First-principles data

crystal	symmetry	theory	remark	highest optical phonon frequency at Γ [cm⁻¹]
orthorhombic Ge<sub>5</sub>Si<sub>3</sub>Sn<sub>2</sub>	No. 44	SevenNet-0 (machine-learned potential)	without LO-TO splitting	337